First-principles data

tetragonal B$_{2}$Be$_{15}$C$_{6}$Si [P$\bar{4}$m2] by the Wannier-Mott model (on r2SCAN's masses and permittivity) (remark: by the Wannier-Mott model) => calculated binding energy of the exciton associated with the optical gap 0.04 eV
orthorhombic HfO$_{5}$Pd$_{2}$ [Imm2] by r²SCAN => mass density 7.65 g cm⁻³, ΔE vs. competing phases 173 meV atom⁻¹, atomization energy per atom 5.17 eV per atom
tetragonal AgCu$_{5}$P$_{2}$ [P4/nmm] by r2SCAN+rVV10 => ΔH$_{f}$ -0.07 eV per atom
orthorhombic NbO$_{4}$Si [Pnma] by r²SCAN => ΔH$_{f}$ -2.83 eV per atom